Computed values

According to PBE0-D3(BJ)//ωB97X-D3(BJ), an intermediate species in the vapor-phase ligand exchange of Nb(CH3O)5 with SiH2Cl2 producing Nb(CH3O)4Cl and SiH2ClOCH3 (singlet state, after bond formation but before bond cleavage) (remark: not checked against measurements) has an enthalpy at 298 K relative to the separated reactants of -38.2 kJ/mol. At the ωB97M-V//ωB97X-D3(BJ) level, the product complex of the gas-phase silylation Pt(MeCp)(CH3)3 + SiH4 → Pt(SiH3)(CH3)3 + MeCpH (singlet; MeCpH: 1-methylcyclopentadiene) (remark: not checked against measurements) shows an enthalpy at 298 K relative to the separated reactants of -18.8 kJ/mol. At the PBE0-D3(BJ)//ωB97X-D3(BJ) level, the pre-reaction complex of the gas-phase oxidative addition PtCl2(CO) + SiH2Cl2 → Pt(SiH2Cl)Cl3(CO) (multiplicity = 1) (remark: not checked against measurements) shows an enthalpy at 298 K relative to the separated reactants of -85.8 kJ/mol. According to ωB97M-V//ωB97X-D3(BJ), the reactant complex of the gas-phase oxidative addition Rh(C2H4)(acac) + NH3 → RhH(C2H4)(acac)(NH2) (singlet; acac: acetylacetonate) (remark: not checked against measurements) has an enthalpy at 298 K relative to the separated reactants of -143.8 kJ/mol. At the PW6B95-D3(BJ)//ωB97X-D3(BJ) level, the prereaction complex for the ligand exchange VCl4(g) + Al(CH3)3(g) → V(CH3)Cl3(g) + Al(CH3)2Cl(g) (spin multiplicity 2) (remark: not checked against measurements) shows an enthalpy at 298 K relative to the separated reactants of -25.7 kJ/mol. At the ωB97M-V//ωB97X-D3(BJ) level, the product complex of the gas-phase reaction Hf(CH3)2Cp2 + SiH(NH2)3 → HfH(CH3)Cp2 + Si(CH3)(NH2)3 (singlet; second reactant: a molecular model of a hydride on nitride; surface modeled: silicon nitride) (remark: not checked against measurements) shows an enthalpy at 298 K relative to the separated reactants of -57.0 kJ/mol. At the r²SCAN-D4//ωB97X-D3(BJ) level, an intermediate species in the vapor-phase ligand exchange of In(CH3)3 with BH3 producing InH(CH3)2 and BH2CH3 (singlet state, after bond formation but before bond cleavage) (remark: not checked against measurements) shows an enthalpy at 298 K relative to the separated reactants of -133.6 kJ/mol. According to r²SCAN-D4//ωB97X-D3(BJ), the pre-reactive complex in the gas-phase insertion reaction of NbBr5 with SiH2 to give Nb(SiH2Br)Br4 (multiplicity = 1) (remark: not checked against measurements) has an enthalpy at 298 K relative to the separated reactants of -130.0 kJ/mol. According to PW6B95-D3(BJ)//ωB97X-D3(BJ), the product complex of the gas-phase reaction CH3CH2OH + Si(OH)3(Si(OH)3) → SiH(OH)3 + Si(OH)3(OCH2CH3) (singlet; second reactant: a molecular model of an oxygen vacancy, which is an Si-Si bond; surface modeled: silica) (remark: not checked against measurements) has an enthalpy at 298 K relative to the separated reactants of -181.4 kJ/mol. At the ωB97M-V//ωB97X-D3(BJ) level, the post-reaction complex of the abstraction MoOF4 + H → MoOF3 + HF in the gas phase (spin multiplicity 2) (remark: not checked against measurements) shows an enthalpy at 298 K relative to the separated reactants of -200.4 kJ/mol. At the PBE0-D3(BJ)//ωB97X-D3(BJ) level, the reactant complex of the gas-phase abstraction Ru(C2H5)Cp(CO)2 + NH2 → Ru(C2H4)Cp(CO)2 + NH3 (spin multiplicity 2) (remark: not checked against measurements) shows an enthalpy at 298 K relative to the separated reactants of -10.1 kJ/mol. At the PW6B95-D3(BJ)//ωB97X-D3(BJ) level, the reactant complex of the gas-phase protolysis IrCl(CO)3 + N2H4 → Ir(NH2NH)(CO)3 + HCl (singlet) (remark: not checked against measurements) shows an enthalpy at 298 K relative to the separated reactants of -22.5 kJ/mol. According to PBE0-D3(BJ)//ωB97X-D3(BJ), the complex of AlH(CH3)2 with atomic hydrogen that precedes the gas-phase abstraction yielding Al(CH3)2 and H2 (spin multiplicity 2) (remark: not checked against measurements) has an enthalpy at 298 K relative to the separated reactants of -50.4 kJ/mol. According to PBE0-D3(BJ)//ωB97X-D3(BJ), an intermediate of the gas-phase ligand exchange Rh(hfac)(CO)2 + AlH3 → RhH(CO)2 + AlH2(hfac) (singlet, with both the old and the new bonds; hfac: hexafluoroacetylacetonate) (remark: not checked against measurements) has an enthalpy at 298 K relative to the separated reactants of -132.6 kJ/mol. At the ωB97M-V//ωB97X-D3(BJ) level, an intermediate of the gas-phase oxidative addition Ru(acac)2(CO) + SiH4 → RuH(SiH3)(acac)2(CO) (singlet, with both the old and the new bonds; acac: acetylacetonate) (remark: not checked against measurements) shows an enthalpy at 298 K relative to the separated reactants of -79.1 kJ/mol. According to r²SCAN-D4//ωB97X-D3(BJ), the complex of CoCl2 with atomic hydrogen that precedes the gas-phase abstraction yielding CoCl and HCl (spin multiplicity 3) (remark: not checked against measurements) has an enthalpy at 298 K relative to the separated reactants of -155.5 kJ/mol.